According to r2SCAN, Pd<sub>5</sub>Si (space group C2/m) has a calculated electronic band gap of 0.00 eV.